DFT results

Task: estimate the r2SCAN result for orthorhombic Al₃La₅Ni₂ (space group Cmcm).
Answer: magnetization M 0.00 μ_B/atom

Q: What does r2SCAN give for trigonal CNORe (space group P3m1)?
A: The magnetization M is 0.00 μ_B/atom.

Task: estimate the r2SCAN result for monoclinic K₂P₄Pt (space group C2/m).
Answer: magnetization M 0.00 μ_B/atom

Q: What does r2SCAN give for cubic B₆Cs₂H₆ (space group Fm3̄m)?
A: The magnetization M is 0.00 μ_B/atom.

Q: What does r2SCAN give for tetragonal FeGaSb₂ (space group I4̄2d)?
A: The magnetization M is 0.00 μ_B/atom.

Q: What does PBE give for triclinic FeGa₂O₆Si (space group P1̄)?
A: The magnetization M is 0.00 μ_B/atom.

Task: estimate the r2SCAN+rVV10 result for monoclinic FeRb₃S₃ (space group P2₁/c).
Answer: magnetization M 0.00 μ_B/atom

Task: estimate the r2SCAN+rVV10 result for hexagonal BiLiSr (space group P6₃/mmc).
Answer: magnetization M 0.00 μ_B/atom

Q: What does r2SCAN+D4 give for AgI (space group P3m1)?
A: The magnetization M is 0.00 μ_B/atom.

Q: What does r2SCAN+rVV10 give for hexagonal MgSe (space group P6₃/mmc)?
A: The magnetization M is 0.00 μ_B/atom.

Q: What does r2SCAN give for tetragonal BaO₇U₂ (space group I4/mmm)?
A: The magnetization M is 0.00 μ_B/atom.

Task: estimate the r2SCAN+rVV10 result for orthorhombic ClCrSe (space group Pmmn) (remark: the magnetic order is undecided).
Answer: magnetization M 1.00 μ_B/atom

Task: estimate the r2SCAN result for orthorhombic NaO₆OsRb₂ (space group Fmm2).
Answer: magnetization M 0.10 μ_B/atom

Q: What does r2SCAN give for rhombohedral Ir₂O₉Sr₃ (space group R3̄m)?
A: The magnetization M is 0.00 μ_B/atom.

Task: estimate the PBE result for rhombohedral Hf₂Os₃Sb₂ (space group R3m).
Answer: magnetization M 0.00 μ_B/atom

Q: What does r2SCAN+rVV10 give for orthorhombic HgSe₄W₂ (space group Pmm2)?
A: The magnetization M is 0.00 μ_B/atom.

Task: estimate the r2SCAN result for tetragonal Cu₂O₃Sr (space group P4/mmm).
Answer: magnetization M 0.11 μ_B/atom

Q: What does r2SCAN give for tetragonal B₂CeNNi₂ (space group I4/mmm)?
A: The magnetization M is 0.06 μ_B/atom.

Q: What does PBE give for fcc Co?
A: The magnetization M is 1.65 μ_B/atom.
When it is measured, the saturation moment per atom is 1.7 μB (fcc, bulk phase value).

Q: What does r2SCAN+rVV10 give for tetragonal AgCsF₃ (space group I4/mcm)?
A: The magnetization M is 0.00 μ_B/atom.

Q: What does r2SCAN give for rhombohedral B₄LiSe₃ (space group R3̄)?
A: The magnetization M is 0.00 μ_B/atom.

Q: What does r2SCAN give for LiGeTaO5 (space group Cc)?
A: The magnetization M is 0.00 μ_B/atom.

Q: What does r2SCAN give for Pd3Sn7Sb2 (space group P-3m1)?
A: The magnetization M is 0.00 μ_B/atom.

Task: estimate the PBE result for orthorhombic CLa₂O₅ (space group Ama2).
Answer: magnetization M 0.00 μ_B/atom